Computed values

tetragonal MgIn2Te4 (101) (space group No. 82) was studied in r2SCAN, where its E_surf equals 0.37 J m-2. Within r2SCAN, the (101) surface of Co4Ru3 (space group I4/mmm) is found to have an E_surf of 2.53 J m-2.